DFT results

| compound | space group | system | theory | compression modulus [GPa] | lab value |
|---|---|---|---|---|---|
| Zr3TiN | Pm-3m | - | MACE-MPA-0 (machine-learned potential) | 124 | - |
| Sr2Sb3AsP2 | P1, #1 | - | PET-OMat-S (machine-learned potential) | 35 | - |
| Cu2Cr3SbS8 | R-3m, #166 | - | r2SCAN meta-GGA | 92 | - |
| ordered Mg3Ga0.5Al0.5 | P4/mmm, #123 | - | PET-OMAD-S (machine-learned potential) | 41 | - |
| Na2PbHfSe4 | P2/m | - | DFT (PBEsol) | 40 | - |
| CdZn3Se3Te | R3m, #160 | - | DFT (PBEsol) | 57 | - |
| Na2Pt3O4 | Immm, #71 | - | MACE-MPA-0 (machine-learned potential) | 102 | - |
| Ni3Al | I4/mmm | - | BEEF-vdW | 172 | Ni3Al (Pm-3m): bulk modulus 174 GPa |
| TiPd7 | P-6m2, #187 | - | DFT (PBEsol) | 204 | - |
| Rb2AsGeH | P21/m, #11 | - | SG4 | 21 | - |
| Zr2BAs | Cmcm, #63 | - | r2SCAN meta-GGA | 127 | - |
| Ca2AsH | P4/nmm | on the lattice of Ca2SbH | HSE06 hybrid DFT | 28 | - |